Q: What does r2SCAN-D4/SMD//B3LYP-D4 give for the aqueous cleavage of the Si-N bond of Si(NH2)-NH at a corner of the cage Si4(NH)6, whose other corners bear H (a cluster model of silicon nitride) by HF2⁻ (3 further explicit waters, etchant at 1 mol/L, associative path) (remark: this method missed its lab check; in ωB97M-V/SMD it lies below a neighboring minimum, so is no barrier from that side)?
A: The free energy of the second transition state (Si–N bond breaking) relative to the isolated reactants at 25 °C is -23.3 kJ/mol.

Q: What does r2SCAN+rVV10 give for wurtzite GaN with Lu on 16.7% of the cation sites ((0001) film at 0% biaxial strain, one quasi-random Ga40Lu8N48 cell) (remark: not checked against measurements)?
A: The static dielectric tensor component ε11 = ε22 at constant strain (3 ∥ c) is 10.06 and the κ33 (static, fixed strain) is 11.68.

Q: What does r2SCAN+rVV10 give for the band of the symmetric Si-N stretch of NH bonded to two Si (mixed with the rock of CH3 bonded to Si; symmetric Si-C stretch of CH3 bonded to Si; one mode per cell) at the reacting site after the step N-H* + SiMe2(NMe2)2 → N-SiMe2(NMe2)* + HNMe2 on β-Si3N4(0001) with 6.0 NH2 and 6.0 NH per nm² (1.5 nm² cell) (remark: not checked against measurements; the product may have lower forms; less sure, as it couples to atoms that were held)?
A: The IR intensity per cell with the field normal to the surface is 2.0 km/mol.

Task: estimate the r2SCAN result for shear displacement of 1/2[1-10] across the (110) slip plane in Cu (copper) (Fm-3m).
Answer: modulus of the Burgers vector for this slip 2.528 angstrom

Q: What does r2SCAN give for Al,Gd-codoped t-ZrO2 (P42/nmc) with 6.25% Al and 6.25% Gd on the cation sublattice and 3.12% of O sites vacant for charge compensation (unstressed, disorder represented by a single Zr28Al2Gd2O62 quasirandom cell) (remark: the same calculation in r2SCAN+rVV10 missed its lab check)?
A: The ⟨ε^S⟩, static relative permittivity is 34.3, the minimum principal static dielectric constant (clamped, constant strain) is 28.7, the intermediate principal static dielectric constant at constant strain is 31.6 and the largest principal static εr at constant strain is 42.5.

Q: What does transition-state theory on ωB97M-V//r2SCAN+rVV10 with a CCSD(T) cluster correction give for the etch step (*Si)2SiCl2 + Cl2(g) → (*Si)SiCl3 + *SiCl (Cl2 breaking the Si-Si back bond; once the site has reacted with 1 Cl2) on dimer-reconstructed Si(100)-(2×1) surface with each dimer atom capped by one Cl (in-plane supercell area: 1.18 nm2) (remark: r2SCAN+rVV10 missed its lab check on barriers; a lower path may exist; includes the strain of a crowded layer)?
A: The log10 r (r in s⁻¹ per free site) from the gas phase at 1 Torr, 25 °C is -7.2, the log10 r (r in s⁻¹ per free site) from the gas phase at 1 Torr, 250 °C is -3.2, the log10 r (r in s⁻¹ per free site) from the gas phase at 1 Torr, 600 °C is -0.9, the log10(k/s⁻¹) from the adsorbed state at 25 °C is -0.7 and the log10(k/s⁻¹) from the adsorbed state at 250 °C is 4.6.

Q: What does r2SCAN-D4//ωB97X-D3(BJ) give for the gas-phase oxidative addition NiCl2 + H2O → NiH(OH)Cl2 (remark: the same calculation in ωB97M-V missed its lab check on activation energies)?
A: The activation enthalpy at 298 K relative to the separated reactants on the triplet surface is 255.5 kJ/mol.

Q: What does HSE06 give for B2 Ir1 V2 (Pnnm) (r2SCAN-optimized geometry with lattice parameters c < a < b)?
A: The resistivity–mean free path product for transport along a, constant-λ approximation is 19.1 ×10⁻¹⁶ Ω m², the b-axis ρ₀λ figure of merit in the constant-mean-free-path approximation is 14.9 ×10⁻¹⁶ Ω m², the ρλ along the c axis at constant λ is 10.7 ×10⁻¹⁶ Ω m² and the ρ0λ from the directionally averaged conductivity in the constant-mean-free-path approximation is 14.1 ×10⁻¹⁶ Ω m².

Q: What does harmonic transition-state theory on RPBE//rev-vdW-DF2 give for CH3CHO* → CH3CO* + H* on Ir(211)?
A: The lg(k_fwd/s⁻¹) at 200 °C is 12.8, the lg(k_fwd/s⁻¹) at 300 °C is 12.8, the lg(k_fwd/s⁻¹) at 400 °C is 12.9, the common logarithm of the rate constant of the back reaction in s⁻¹ per site, at 300 °C and unit coverages is 3.6 and the common logarithm of the reaction probability per molecule striking the surface from the gas at 300 °C is 0.0.

Q: What does PBEsol on r2SCAN geometries give for Cu on Ti's site in amorphous Ti42Si8N50 (mean over sites) (remark: not checked against measurements; a learned potential made the glass; other atoms move most in some hops; some hops end in hardly any well; some hops differ from the host atom's; sites were chosen for an easy hop of the host's atom)?
A: The activation energy of the vacancy hop relative to that of Ti itself (difference in barriers minus vacancy binding) is -0.81 eV.

Q: What does LAK on r2SCAN geometries give for an O atom (bonded to 1 In, 1 Ga and 2 Zn; 2.78 Å from the defect) at an O vacancy holding two H (charge +2; as one H on metal and a hydroxyl; the missing O was bonded to 1 In, 1 Ga and 2 Zn; nearest metals Ga at 1.8 Å, Zn at 2.1 Å, In at 2.3 Å, Zn at 2.5 Å and Zn at 3.3 Å) in amorphous InGaZnO4 (cooled at 270 K/ps) (remark: such values missed their lab check; a learned potential made the glass; the sign means little, as η is near 1)?
A: The ¹⁷O quadrupole coupling C_Q (eQV_zz/h) is 2.83 MHz.

Q: What does ωB97M-V//ωB97X-D3(BJ) give for dissociative electron ionisation of an isolated MoClBr molecule giving neutral MoBr, Cl⁺ and 2 outgoing electrons (remark: not checked against measurements)?
A: The thermochemical threshold at 0 K is 16.89 eV.

Q: What does B2GP-PLYP-D3(BJ)//ωB97X-D3(BJ) give for the gas-phase dissociation GaMe2Et → GaMeEt + CH3 (remark: not checked against measurements)?
A: The BDE(0 K) is 3.15 eV.

Q: What does LDA give for polar orthorhombic (Pca21) ZrO2 with N on 3.12% of the anion sites and compensating vacancies on 1.56% of the O sites (stress-free, Zr32O61N2 cell, uniform polarization reversal with the polar and spacer layers swapping roles) (remark: not checked against measurements)?
A: The polarisation switching barrier is 49.5 meV per formula unit, the E_reversed − E_initial (dopants fixed in place) is 36.2 meV per formula unit and the half of the polarisation reversal 2P_s along the c-axis is 53.2 μC cm⁻².

Q: What does transition-state theory on r2SCAN+rVV10 give for the reaction Mo(PhEt)2 → Mo(PhEt)* + PhEt* (Mo(PhEt)2 = bis(ethylbenzene)molybdenum) at a full inhibitor layer of aniline (bound by aniline → C6H6N* + ½ H2; 4.5 per nm²) on TiN (100), bare (cell footprint 1.78 nm², gas pressure set to 10 Pa) (remark: not checked against measurements; a surface atom is drawn up, over an unknown barrier; from a constrained structure, not a true saddle; its electronic state is in doubt; with estimated vibrations)?
A: The log10 of the pre-exponential factor for the reaction from the adsorbed state in s⁻¹ at 250 °C is 12.8 and the log10 of the rate constant from the adsorbed state in s⁻¹ at 250 °C is -38.1.

Task: estimate the r2SCAN result for the 12 O atoms (those within 4 Å of the defect) at interstitial H (charge -1; as H on metal; nearest metals In at 1.8 Å, Ga at 2.7 Å, Ga at 2.7 Å, Zn at 2.8 Å and Zn at 2.9 Å) in amorphous In-Ga-Zn oxide (In:Ga:Zn = 1:3:2) (remark: not checked against measurements; a learned potential made the glass; usually not the lowest form at this charge; without the cell's charged background, about 0.2 eV higher per unit of positive charge).
Answer: average initial-state O 1s BE shift vs. the same atoms in the defect-free cell -0.12 eV